DFT results

crystal	system	method	remark	⁷¹Ga quadrupolar coupling constant C_Q [MHz]
InGaZnO4 (amorphous, low density, 4.75 g/cm³)	Ga atom (bonded to 4 O at 1.83 to 1.90 Å), defect-free, quenched sample 8	r2SCAN with semicore states	such values missed their lab check; a learned potential made the glass	19.9